Computed values

amorphous SiO₂ (low density), reaction Si-O + HCl → Si-Cl + H-O of one molecule with one Si-O bond, one site chosen for a low-lying TS, d(Si–O) = 1.62 Å, ∠Si–O–Si = 129°, 4 O on the attacked Si, 2 Si on the leaving O | PBE0-D3(BJ) on r2SCAN+rVV10 geometries (remark: the glass is a bond-switching model; the attacked bond doesn't fully break) | computed gamma-point energy gap of the simulation cell at the TS geometry 7.27 eV | computed cell bandgap at the Γ point after the reaction 7.23 eV
Si₄O₅N₂/Si(001) interface, Si dangling bond (backed by three Si, a centre of the Pb family) with added Br near the interface, 0.9 Å from interface 1 on the Si side | HISS (remark: one site in one model; the site was built around H, so may be tight; a lower structure may be missing; not checked against measurements) | energy of passivation with Br₂ molecules as the source or sink of atoms (EF midway between the Si VBM and CBM, negative if exothermic) 0.13 eV | passivation reaction energy ΔEr (products minus reactants, HBr source, 1/2 H₂ by-product, EF at mid-gap of Si) 0.69 eV
SiH₃CH₃(ad) → SiH₂CH₃(ad) + H(ad) on Ni/Si-terminated NiSi(111) precovered with CH₃ at 5.2 × 10¹⁴ cm⁻², slab area 1.16 × 10⁻¹⁴ cm² per cell | rev-vdW-DF2 (remark: not checked against measurements) | reaction energy at infinite separation of the adsorbed species -0.07 eV
ZrO₂ + 6.25 at.% In (cation basis), orthorhombic Pbca, antipolar, with 1.56% of O sites empty to balance the dopant charge, Zr₃₀In₂O₆₃ SQS supercell, one configuration, matched to the polar phase's (111) plane at +2% biaxial strain, own lowest-energy orientation | r²SCAN (remark: not checked against measurements) | energy difference from the polar Pca2_1 film, E − E_film(Pca2_1) 3.2 meV per formula unit
cubic Ga1 P1 in F-43m, Ga knock-on, PKA bonded to 4 P, 144-atom supercell, T = 0 K, recoil about 3° off [111] and 3° from the direction to a bonded neighbor, impact parameter 0.1 Å with the P atom 2.4 Å ahead, single trajectory at a PKA energy of 14.3 eV | r²SCAN (remark: not checked against measurements) | maximum potential energy along the trajectory relative to the perfect crystal 12.30 eV
alpha-Al2O3 in R-3c, Ga on Al's site next to interstitial H, net spin 0 μB at charge +1 and 1 μB at charge 0, in a metastable form at charge 0 | DD-r2SCAN (remark: one charge is never the lowest (negative U); from an extrapolated curve; such barriers missed their lab check, and real ones can be far lower) | classical electron-capture energy barrier from the crossing of the configuration-coordinate curves, initial charge +1 0.00 eV | Marcus activation energy for electron capture by the defect in charge state +1 0.00 eV
amorphous Ga-Zn oxide (Ga:Zn = 1:2), O atom (bonded to 3 Zn; 3.10 Å from the defect) at an O vacancy (charge 0; the missing O was bonded to 1 Ga and 3 Zn; nearest metals Zn at 1.4 Å, Zn at 1.8 Å, Zn at 1.8 Å, Ga at 3.2 Å and Zn at 3.2 Å) | r²SCAN (remark: not checked against measurements; a learned potential made the glass; includes a lasting rearrangement of the glass; with the core hole its sign may differ) | ΔEB(O 1s, initial state) with respect to the pristine-film O average -0.42 eV | O 1s binding energy shift in the initial-state approximation, relative to the same atom without the defect 0.07 eV
N on Si's site with added H near the interface of SiO2 on Si0.75Ge0.25(001) strained to Si, Si₀.₇₅Ge₀.₂₅ side of interface 1, d = 8.1 Å | HISS (remark: one site in one model; shallow levels aren't counted; the passivant doesn't stay bonded at the defect) | stable charge state for EF from EV to EC in Si₀.₇₅Ge₀.₂₅ 0.00 e
a single Pt adatom on Ru(0001) under 3% of biaxial compression | GGA-PBEsol (remark: the same calculation in r2SCAN+rVV10 missed its lab check on metal adatoms) | adsorption energy referenced to the isolated gas-phase atom (negative if bound) -5.689 eV
amorphous HfO₂ (6.7 OH per nm²) after substitution of Br for OH at 6.7 per nm², recoil ejection of HfBr2 from the surface, simulated at 0 K in a 1.19 nm² cell, one trajectory: HfBr₂ (2 Hf-O and 1 Hf-Br bonds to the surface, Hf 2.07 Å below the highest atom) kicked as a whole along the outward normal with 11.31 eV, the departing fragment being the kicked atoms plus any ligands held on them, less any that have broken away | r2SCAN molecular dynamics (remark: may be off, as the trajectory didn't conserve energy well; a learned potential made the glass) | force pulling the departing fragment back at t = 23.04 fs 4.56 eV/Å | force pulling the departing fragment back at t = 43.92 fs 2.54 eV/Å | force pulling the departing fragment back at t = 67.82 fs 3.62 eV/Å | force pulling the departing fragment back at t = 94.31 fs -0.10 eV/Å | force pulling the departing fragment back at t = 124.06 fs 4.50 eV/Å | force pulling the departing fragment back at t = 158.27 fs 2.51 eV/Å
clean AlN(10-10), ordered monolayer of C6H6O (R-OH → RO* + H*, R = phenyl, H* on a surface anion), 4.32 × 10¹⁴ molecules/cm², 2 per cell | BEEF-vdW on rev-vdW-DF2 geometries (remark: this kind of calculation missed its lab check; such changes were mostly too negative) | ΔΦ (vacuum level shift, no band bending) -0.28 eV
reaction Cu(acac)2(g) + chd(g) → Cu(s) + Hacac(g) + C6H6(g) + CH3C(CH2)OH(g) + CH2CO(g), Hacac: acetylacetone (enol), acac: acetylacetonate, chd: 1,3-cyclohexadiene | rev-vdW-DF2 (remark: this method missed its lab check, putting depositions too far uphill) | ZPE-uncorrected reaction energy (electronic energies only) 0.45 eV | Gibbs free energy of reaction at 200 °C and 1 bar partial pressure of each gas -1.26 eV | Gibbs free energy of reaction at 300 °C and 1 bar partial pressure of each gas -1.58 eV | Gibbs free energy of reaction at 400 °C and 1 bar partial pressure of each gas -1.89 eV
monoclinic Ga1 In1 O4 Zn1 in P2/m, Zn_{Ga}–Vac_{O} pair, Ga/Zn order: rows, net charge: 0, spin: 1/2, site: O, neighbors: 2 Ga + 2 Zn (avg. 1.99 Å), symmetry: ~Cs | HSE06 (remark: this charge is never the stable one) | net unpaired spin on all gallium atoms combined 0.04 electrons | net unpaired spin on all indium atoms combined 0.02 electrons | net unpaired spin on all oxygen atoms combined 0.37 electrons | net unpaired spin on all zinc atoms combined 0.57 electrons
complex of added H and an O dangling bond (two Hf nearest neighbors) in the vicinity of the a-HfO₂/single-layer WS₂ interface, 1.5 Å from interface 2 on the amorphous HfO₂ side | r2SCAN+rVV10 (remark: one site in one model; shallow levels aren't counted; a lower structure may be missing) | lowest-energy charge state throughout the monolayer WS₂ gap 0.00 e
amorphous ternary oxide containing indium and zinc in a mole ratio of 1 to 5, O atom (neighbours Zn at 1.96 Å (which has 4 O), Zn at 1.97 Å (4 O), Zn at 2.08 Å (4 O), Zn at 2.18 Å (3 O); 2.72 Å from the defect) at an O vacancy (charge 0; the missing O was bonded to 4 Zn; nearest metals Zn at 1.4 Å, Zn at 1.7 Å, Zn at 2.1 Å, Zn at 2.5 Å and Zn at 3.6 Å) | r2SCAN with half a core hole (remark: such values missed their lab check; a learned potential made the glass) | defect-induced shift of the same atom's O K-edge onset 0.01 eV | O K-edge NEXAFS centroid shift referenced to the same atom without the defect -0.33 eV
amorphous multicomponent oxide with In, Ga and Zn cations in a mole ratio of 2:1:2, Ga atom (bonded to 4 O and 1 H; to 4 O without the defect; 1.77 Å from the defect) at interstitial H (charge -1; as H on metal; nearest metals Zn at 1.6 Å, Ga at 1.8 Å, In at 2.8 Å, In at 3.1 Å and In at 3.3 Å) | LAK on r2SCAN geometries (remark: such values missed their lab check; a learned potential made the glass; usually not the lowest form at this charge) | ⁷¹Ga quadrupolar coupling constant C_Q 13.5 MHz
transition state for N penetration into the Mo(111) surface, N overlayer of areal density 5.8 nm⁻² (3 atoms per cell), most weakly held atom between its optimal sites on the surface and no more than 2.15 Å beneath it, remainder left adsorbed | rev-vdW-DF2 | lower of the two N vibrational frequencies perpendicular to the path (host atoms fixed) 644 1/cm | upper transverse-mode frequency of nitrogen in the rigid-lattice approximation 673 1/cm
H-covered 4H-SiC(0001) with one adatom bound to each topmost Si, etch step (*C)3Si• + IF5(g) → (*C)3SiF + IF4(g) (the dangling bond taking F from IF5), simulation box with 0.98 nm² in-plane area | r2SCAN+rVV10 (remark: on the hexagonally stacked one of this polytype's two terraces) | vacuum-aligned HOMO level of the starting slab -5.37 eV | lowest unoccupied level of the slab relative to the vacuum level before reaction -3.63 eV | slab HOMO energy vs. vacuum after reaction, with any gas-phase product removed -6.31 eV | position of the slab's lowest empty electronic level after the step and loss of any gaseous product (vacuum level set to zero) -3.49 eV
lone Co adatom at a square-microfaceted A step on Pd(111) | transition-state theory on r2SCAN+rVV10 with PBEsol's prefactor (remark: this method missed its lab check on barriers; the adatom is metastable, as it's lower once it enters or rearranges the surface; the slab's magnetism may be an artefact; only a scale, as the barrier is under 3 kT) | intralayer hop rate per path on the terrace, 250 °C 2.2e+11 s⁻¹ | intralayer hop rate per path on the terrace, 400 °C 4e+11 s⁻¹
gas-phase dissociative electron attachment e⁻ + VCl3(NHtBu) → VCl2(NHtBu) + Cl⁻ | ωB97M-V//ωB97X-D3(BJ) (remark: not checked against measurements) | thermodynamic energy threshold E_thr at 0 K -0.45 eV
rhombohedral LaAlO₃ in R-3c, Ga diffusing interstitially, path: the lowest for long-range travel along one line, charge +3 | GGA-PBEsol (remark: rough, as the host's stress is far from linear; a rival form or path lies close; not checked against measurements) | lowest principal value of the elastic dipole difference, saddle point minus orientation-averaged ground state (positive = expansive) -5.8 eV | middle principal value of the elastic dipole difference between the transition state and the orientational average of the ground state, positive for expansion -3.7 eV | ΔP_max, largest principal elastic dipole of the transition state after subtracting the orientation-averaged ground-state dipole (positive for dilatation of the crystal) 26.2 eV
gas-phase reaction MoH2Cp2 + cyclo[CH2SiH2CH2SiH2] → MoH(CH2SiH2CH2SiH3)Cp2, second reactant: a molecular model of a carbosilane ring of two Si; surface modeled: a low-k organosilicate | PW6B95-D3(BJ)//ωB97X-D3(BJ) (remark: not checked against measurements) | enthalpy change from reactants to products at 298 K -21.1 kJ/mol
substitutional Co on Mo sites at the MoSi₂(110)/TiN(111) interface (tetragonal MoSi₂, Ti-terminated TiN), substitution at the most compressed Mo site, coverage one solute per 0.71 nm², 4 and 9 surface cells matched, relative rotation 0.1°, TiN strained 0.9% and 0.6% | r²SCAN (remark: not checked against measurements; an idealized interface, with no sites tried inside the TiN) | segregation energy from substitutional solution in the MoSi₂ bulk (negative when the solute is bound) -0.10 eV
the gas-phase insertion VCl4 + SiCl2 → V(SiCl3)Cl3 | ωB97X-D3(BJ) | q_Hirshfeld(V) in the product 0.27 e | q_Hirshfeld(Si) in the product 0.24 e